Simulation summary

Fm-3m Ar(111) on C2/c LuNbO4(110), fit 3
functional: r2SCAN+rVV10
interfacial work of separation: 0.218 J m⁻²
minimum atom–atom distance between film and substrate: 2.99 Å
dipole potential step across the interface: -0.364 eV